* Rb₂NbI₅Br (I4mm): HSE06 hybrid DFT theoretical Eg 1.4 eV
* KNaSnF₆ (P312), 119Sn Mössbauer resonance: r2SCAN meta-GGA isomer shift (IS) at the Sn site relative to CaSnO₃ or SnO₂ -0.26 mm/s, Sn quadrupole splitting -0.19 mm/s, zz component of the Sn electric-field-gradient tensor in its principal axis system 2.33 ×10²¹ V/m², η of the EFG at Sn 0.00
* Hf2ON2 (P1): r2SCAN shifted to the HSE06 gap refractive index n at 30° from [100] (λ = 589 nm) 2.55, RI at 589 nm (24° from the c axis) 2.57, 589 nm refractive index along an indicatrix axis inclined at 29° to b 2.59
* Ba₂ErCu₃O₆ (P4/mmm): r2SCAN meta-GGA electron effective mass m* 1.00 m0